formula & symmetry & system & theory & mean outward displacement of first-shell atoms from the defect site [angstrom] & largest atomic shift in the host crystal [angstrom] \\
\hline
WMoCuAl5 & P4/mmm, #123 & neutral Mo-on-Al antisite defect (next to 8 Al and 4 W), 32-atom cell & DFT-PBE & 0.000 & 0.035 \\
ordered K0.5Na0.5MgAs & P4mm, #99 & neutral K vacancy defect, 24-atom cell & DFT-PBEsol & -0.112 & 0.303 \\
ordered Ga0.5Al0.5Sb & P-4m2, #115 & neutral Sb-on-Al antisite defect, 32-atom cell & DFT-PBEsol & 0.255 & 0.274 \\
Nb2CN & P-3m1, #164 & neutral N vacancy defect (site 2 of 2), 48-atom cell & DFT-PBEsol & 0.004 & 0.062 \\
ordered NaCl0.5Br0.5 & R-3m, #166 & neutral Na-on-Br antisite defect, 28-atom cell & DFT (LDA) & 0.148 & 0.150 \\
ordered CdTe0.75Se0.25 & R3m, #160 & neutral Te vacancy defect, under -3% of biaxial strain in the (111) plane, 32-atom cell & DFT (LDA) & -0.423 & 0.821 \\
cubic perovskite KNiF3 & - & neutral Ni vacancy defect, 40-atom cell & DFT-r2SCAN & 0.193 & 0.193 \\
1T-PtSe2 & P-3m1, #164 & neutral Pt-on-Se antisite defect, under +2.4% of biaxial strain in the (0001) plane, 27-atom cell & rev-vdW-DF2 & -0.042 & 0.162 \\
Bi2Te2Se & R-3m, #166 & neutral Se-on-Bi antisite defect, 35-atom cell & PBE+D3(BJ) & 0.034 & 0.080 \\
ordered Mg0.5Zn0.5O & Cmmm, #65 & neutral O vacancy defect (site 1 of 2), 32-atom cell & DFT-PBE & -0.099 & 0.199 \\
Mg3Zn5Te8 & Pmm2 & neutral Te vacancy (site 5 of 5), 32-atom cell & DFT-PBEsol & -0.181 & 0.842 \\
YGaSc4N6 & P2/m, #10 & neutral N vacancy defect (site 2 of 4), 24-atom cell & DFT-PBE & 0.076 & 0.178 \\
Ti2PdNiSi4 & Pm & neutral Ti vacancy (11-fold site), 32-atom cell & DFT-PBEsol & -0.097 & 0.383 \\
In2GaAl3N6 & P3m1, #156 & neutral Ga-on-In antisite defect (site 1 of 2), 36-atom cell & DFT-PBE & -0.151 & 0.178 \\
ordered WGe0.75Si1.25 & Amm2, #38 & neutral Si-on-W antisite defect (next to 2 Ge and 8 Si), 24-atom cell & DFT-r2SCAN & 0.030 & 0.205 \\
CoNi3Pd4 & R-3m, #166 & neutral Pd-on-Co antisite defect, 32-atom cell & DFT-PBEsol & 0.048 & 0.057 \\
CdBe4SSe4 & Imm2, #44 & neutral Se vacancy defect (3-fold site), 30-atom cell & DFT-PBE & 0.197 & 1.335 \\
ordered Hf0.5Ti0.5N & Pmmn, #59 & neutral N vacancy defect (next to 2 Hf and 4 Ti), 32-atom cell & DFT-PBEsol & 0.076 & 0.111 \\
AlN & - & neutral N vacancy defect, 36-atom cell & DFT-PBEsol & -0.026 & 0.036 \\
Ge2As2Te5 & P-3m1, #164 & neutral Te vacancy defect (next to 3 As), 36-atom cell & rVV10 & -0.028 & 0.301 \\
TiRuIr2O8 & Cmm2, #35 & neutral Ir vacancy defect (site 2 of 2), 24-atom cell & DFT-PBE & 0.156 & 0.310 \\
Pb5CdTe6 & P-1, #2 & neutral Te-on-Pb antisite defect (site 2 of 3), 24-atom cell & DFT-PBE & 0.021 & 0.696 \\
NbWSe4 & P-6m2, #187 & neutral Nb vacancy defect, 24-atom cell & rVV10 & 0.022 & 0.079 \\
NaAu2 & Fd-3m, #227 & neutral Na-on-Au antisite defect, 24-atom cell & DFT-PBE & 0.018 & 0.093 \\